DFT results

HSE06 run on zinc blende Si₀.₅Ge₀.₅, Fe interstitial, an ordered alloy, charge +1, spin 3/2, about C3v symmetry, nucleus: Ge with 4 Si at 2.40 to 2.47 Å and 1 Fe at 2.78 Å, 2.78 Å from the atom with the most spin, mean of 3 alike (remark: the isotropic part lacks core polarization) finished: smallest-magnitude principal value of the ⁷³Ge hyperfine tensor = -2.95 MHz, ⁷³Ge principal hyperfine coupling constant of intermediate magnitude = -3.04 MHz, principal component of A(⁷³Ge) with the largest absolute value = -4.44 MHz